tetragonal calcium beryllium fluoride CaBeF4 [I41/a], +3.6% shear strain between [110] and [001] | DFT-PBEsol (remark: without LO-TO splitting) | highest phonon wavenumber at q = 0 (without LO–TO splitting): 771 cm⁻¹
monoclinic Ca2FeCo3Si2P2 [C2], +2.4% biaxial strain in the (001) plane | PET-MAD-S 1.6 (machine-learned potential) | volume per atom: 14.7 Å³/atom
trigonal ordered Cd0.375Hg0.25Zn0.375S [P3m1], -2% biaxial strain in the (0001) plane | DFT-PBEsol | energy relative to the unstrained structure: 5.907 meV atom⁻¹ | mean in-plane stress (negative in compression): -2.107 GPa
tetragonal hafnium nickel germanide Hf4NiGe [I422] | MACE-MPA-0 (machine-learned potential) | bulk elastic modulus: 136 GPa